Simulation summary

## RuIrGeSi [P4mm, no. 99]
RPA@r²SCAN results
formation enthalpy: -0.26 eV/atom

## ScZrP [P4/nmm, no. 129]
MACE-MPA-0 (machine-learned potential) results
K_0: 109 GPa

## V3Au2 [I4/mmm, no. 139]
r²SCAN+SOC results
V/N: 14.8 A^3/atom

## CuSn [P21/m, no. 11]
DFT-r2SCAN results
formation enthalpy: 0.09 eV/atom

## L12 PdCu3 [Pm-3m, no. 221], at 3 GPa
DFT (LDA) results
N(E) within ~0.2 eV of E_F: 0.369 states/eV per atom
average Fermi velocity: 7.100 10⁵ m/s

## InGaN2 [P-4m2, no. 115], -2% biaxial strain in the (100) plane
GFN1-xTB (tight binding) results
V/N: 14.5 A^3/atom

## Hf3ZnN [Pm-3m, no. 221]
revTPSS results
N(E) within ~0.2 eV of E_F: 0.483 states/eV per atom

## Ba4SbICl4 [Cm, no. 8], +1.5% uniaxial strain along [010]
DFT-r2SCAN results
lattice parameter a: 19.06 Å
b-axis length: 5.006 Å
c-axis lattice parameter: 8.226 Å
density ρ: 3.979 g/cm3
mean nearest-neighbor separation: 3.205 Å
d_min(Ba–first shell): 3.054 Å

## ZrNbRe2 [P4/mmm], +2.25% shear strain between [100] and [001]
HSEsol results
lowest optical phonon frequency at Γ (imaginary shown as negative): 129.9 1/cm

## HfTaNi4Si4 [Cmmm, no. 65]
WC results
V/N: 13.0 A^3/atom

## CsCaP [P4/nmm, no. 129], -1% biaxial strain in the (001) plane
DFT-r2SCAN results
static dielectric constant κ: 11.2

## LiClF2 [R-3m, no. 166]
DFT-PBEsol results
lowest optical phonon frequency at Γ (imaginary shown as negative): 125.0 1/cm
mean electronic dielectric constant ε_∞: 2.671
long-wavelength index of refraction (isotropic average): 1.634
birefringence (n_e − n_o): 0.423